| Compound | Case | Method | Remark | Highest H vibrational frequency in the harmonic approximation [cm-1] | Bader atomic charge of H [e] |
|---|---|---|---|---|---|
| interstitial H in amorphous InGaZnO₄ (cooling rate of 270 × 10¹² K/s) | charge -1, with H bonded to In at 1.72 Å, and 2.83 Å from the nearest O | r2SCAN meta-GGA | a learned potential made the glass; this method's wavenumbers just missed their lab check | 1777 | -0.33 |